At the LAK + Landauer transport level, S on the Si site at the (101) twin boundary in MnP-type NiSi (1.98 solute atoms per nm²) (remark: the same calculation in r2SCAN missed its lab check on pure metals' clean boundaries; a lower structure may exist; may not be converged) shows a segregation-induced change in GB specific resistance of -0.15 fΩ m², an areal resistance of 1.60 fΩ m², a mean reflection coefficient for electrons of 49.8 % and a G/A (Landauer) of 0.3107 ×10¹⁵ S/m².
According to r2SCAN + Landauer transport, Co solute at the fcc Rh Σ5 (001) twist boundary (substituting for Rh, 2.77 solute atoms per nm²) (remark: this method missed its lab check on pure metals' clean boundaries; what a magnetic solute adds depends strongly on the functional; may not be converged) has a segregation-induced change in GB specific resistance of 0.081 fΩ m², an areal resistance of 0.479 fΩ m², a mean reflection coefficient for electrons of 53.3 % and a G/A (Landauer) of 1.112 ×10¹⁵ S/m².